La4Ni3O8 [Fmmm] was studied in DFT-PBEsol, where its N(E) within ~0.4 eV of EF equals 0.328 states/eV per atom. Within DFT-PBEsol, Au_Rh in Mg3TiRh4 [P4/mmm] (1 out of 16) is found to have a N(E) within ~0.4 eV of EF of 0.347 states/eV per atom. Ta_Hf (site 1 of 2) in Hf2TiVO8 [Pmmm] (1 out of 6) was studied in DFT-HSE06, where its N(E) within ~0.4 eV of EF equals 0.000 states/eV per atom, its total magnetic moment per cell equals 4 μB and its largest single-site spin moment (m_max) equals 1.520 μB. Within DFT-r2SCAN, La2Sc2In2O [I4/mmm] (remark: doubtful: the average over energy may be far from the value at the Fermi level itself, and can even change the other way) is found to have a N(E) within ~0.4 eV of EF of 0.560 states/eV per atom.